{"compound": "La2Y3LiS8", "space_group": "No. 1", "method": "PBEsol", "remark": "doubtful: the cell and its end members may not have kept one structure", "mixing energy relative to La5LiS8 and Y5LiS8 in the I-4 structure [meV/atom]": 14.03}